rev-vdW-DF2//r2SCAN+rVV10 predicts that the etch step (*O)3SiF + CF4(g) → (*O)2SiF2 + *OCF3 (CF4 breaking the Si-O back bond) on fluorine-covered α-cristobalite SiO₂(101) at 4.9 F atoms/nm² (1.63 nm² surface cell) (remark: not checked against measurements) has a binding energy of the reactant to the surface (negative if bound) of -0.17 eV and a reaction energy ΔEr (product relative to isolated reactants) of 0.58 eV.
RPBE//rev-vdW-DF2 gives the reaction Ti(CH3CH(CH3)O)4(NH)* → Ti(CH3CH(CH3)O)3(NH)* + CH3CH(CH3)O* on N/Ti-terminated TiN(100) a forward activation barrier from the adsorbed reactant of 0.83 eV.